Computed values

Crystal, Case, Method, Remark, Result
MoF₆ adsorbed on Al-precovered Mo(321) with 5.4 Al atoms per nm², A = 1.11 nm², r²SCAN+rVV10//rev-vdW-DF2, the same calculation in rev-vdW-DF2 missed its lab check on clean surfaces, adsorption energy (negative if bound) -3.99 eV
NO on CO/Ru(0001) at a precoverage of 9.8 CO/nm², A = 1.02 nm², rev-vdW-DF2, this method missed its lab check on clean surfaces, adsorption energy (negative if bound) -2.53 eV; change in adsorption energy from the clean surface (positive if weaker) 0.33 eV
"MeOH adsorbed on GaN(10-10), with one NH2 on each top Ga and one H on each top N", "molecular adsorption, coverage 1.01 nm⁻²", ωB97M-V//r²SCAN+rVV10, not checked against measurements, adsorption energy (negative if bound) -0.59 eV
CF₃CHO adsorbed on the Rh (100) facet, -, rev-vdW-DF2, this method missed its lab check, "adsorption energy (negative if bound) -1.52 eV; formation energy (against H2O(g), CH4(g), HF(g) and H2(g)) 3.28 eV"